formula	space group	case	functional	atomic volume [Å³ per atom]
AgInCr<sub>4</sub>Se<sub>8</sub> (silver indium chromium selenide)	F-43m, no. 216	-1.5% biaxial strain in the (111) plane	DFT-PBEsol	21.2
InGaPAs	Pmm2	-	WC	24.5